Simulation summary

Crystal  Space group  Case  Functional  Result
Gd3ONSe2  C2/m  -  r²SCAN  V/N 21.4 Å³ per atom
C16 Zr2Ni (110)  -  spin-unpolarized  r²SCAN+rVV10  surface energy per unit area 2.25 J/m^2
tetragonal Ga2SbP  No. 122  -  r²SCAN  electronic dielectric permittivity εel (r2SCAN meta-GGA) 12.23
tetragonal NiAl2 (211)  No. 139  spin-unpolarized  r²SCAN  surface energy per unit area 1.77 J/m^2